According to HSE06, BaSrCaFeO6 in #216 has a total magnetic moment per atom of 0.4 μ_B/atom.